Simulation summary

[r²SCAN+SOC] Sc4Au3Ge [#166], neutral Sc vacancy defect (VSc) (14-fold site), vs. pure elements, 32 atoms/cell (remark: doubtful: it includes the strain energy of another functional's geometry): formation energy = 1.75 eV
[HSE] CdGePAs [#5], In incorporated on the Ge sublattice (InGe), on 1 of 10 sublattice sites: computed max. energy gap near EF = 0.951 eV, computed HOMO-LUMO energy gap ΔEHL = 0.000 eV
[SevenNet-0 (machine-learned potential)] Mg2Cd2S3Se [#65], neutral S vacancy defect (VS) (next to 2 Cd and 4 Mg), vs. pure elements, 32 atoms/cell: formation energy = 3.32 eV
[HISS] Au5Ag2In3(001) [#15], 7.7 Å thick layer: E_vac − EF = 4.50 eV
[GGA-PBEsol] Ti2Pt2GaSb [I-42d]: computed direct band gap = 0.737 eV
[r²SCAN] CaGeO3 wollastonite, Cd incorporated on the Ge sublattice (CdGe) (site 2 of 3), on 1 of 6 sublattice sites: substitution energy = 6.61 eV
[mTASK] ZrNb3Al2C2 [#156], P incorporated on the C sublattice (PC) (next to 3 Nb and 3 Zr), on 1 of 8 sublattice sites: density of states N(E) averaged over approximately EF ± 0.4 eV = 0.350 states/eV per atom
[HSE] CaCuPtGe2 [#119], Na incorporated on the Ca sublattice (NaCa), on 1 of 5 sublattice sites: density of states N(E) averaged over approximately EF ± 0.4 eV = 0.351 states/eV per atom
[PET-OMAD-S (machine-learned potential)] Cu2InAlTe4 [#121]: cell volume per atom = 28.3 Å³ per atom
[MACE-MPA-0 (machine-learned potential)] InSnBr3 [#148]: B0 = 10 GPa
[GGA-PBEsol] NaGaPH [#36] (remark: doubtful): average electron effective mass = 0.32 m0
[rVV10] TaMoSe4 [#8], 2D sheet, number of layers: 1: conduction band minimum below the vacuum level = 5.26 eV
[HSE] LiYbCu2P2 [P-3m1], (10-10) surface, 10.2 Å film: computed band-gap energy = 0.00 eV
[HSE] TaMn4Al3(110) [#123], 4.2 Å thick layer: computed band-gap energy = 0.00 eV
[GGA-PBEsol] Cs2LiAgBr2Cl2 [#25]: E_f = -1.54 eV atom⁻¹
[HSE] Sc4AgCu [#123]: density of states N(E) averaged over approximately EF ± 0.4 eV = 0.755 states/eV per atom, degree of spin polarisation around EF = 6.69 %, highest spin moment of any atom = 0.430 μB